Q: What does r2SCAN + Landauer transport give for Si at the Σ11 (113)[1-10] symmetric tilt grain boundary in fcc Rh (substituting for Rh, 1.19 solute atoms per nm²) (remark: this method missed its lab check on pure metals' clean boundaries; may not be converged)?
A: The added area-specific resistance vs. the undoped boundary is 0.055 fΩ m², the areal resistance is 0.249 fΩ m², the average probability of electron reflection is 37.0 % and the area-normalised Landauer conductance, G/A is 1.487 ×10¹⁵ S/m².

Task: estimate the LAK + Landauer transport result for the Σ5 (310) symmetric tilt grain boundary about the [001] axis in L12 Al₃Sc, with Cl substituting for Sc (1.89 solute atoms per nm²) (remark: the same calculation in r2SCAN missed its lab check on pure metals' clean boundaries; may not be converged).
Answer: added area-specific resistance vs. the undoped boundary 0.49 fΩ m², areal resistance 2.29 fΩ m², average probability of electron reflection 57.0 % and area-normalised Landauer conductance, G/A 0.2483 ×10¹⁵ S/m²

Task: estimate the r2SCAN + Landauer transport result for C at the Σ9 (111)/(-1-15)[1-10] asymmetric tilt grain boundary in fcc Cu (interstitial, 3.01 solute atoms per nm²) (remark: this method missed its lab check on pure metals' clean boundaries; a lower structure may exist; may not be converged).
Answer: added area-specific resistance vs. the undoped boundary 0.231 fΩ m², areal resistance 0.374 fΩ m², average electron reflection coefficient, incident from the (111) grain 29.1 %, average electron reflection coefficient, incident from the (1̄1̄5) grain 30.0 % and area-normalised Landauer conductance, G/A 0.7908 ×10¹⁵ S/m²

Q: What does LAK + Landauer transport give for interstitial O at the asymmetric 31° grain boundary (-5 -3 4)/(-3 2 1) in θ-CuAl2 (site ranked 12 of 88 from the most stable by a learned potential, 0.91 solute atoms per nm²) (remark: the same calculation in r2SCAN missed its lab check on pure metals' clean boundaries)?
A: The added area-specific resistance vs. the undoped boundary is 0.053 fΩ m², the areal resistance is 1.09 fΩ m², the average electron reflection coefficient, incident from the (5̄ 3̄ 4) grain is 51.0 %, the average electron reflection coefficient, incident from the (3̄ 2 1) grain is 49.5 % and the area-normalised Landauer conductance, G/A is 0.4622 ×10¹⁵ S/m².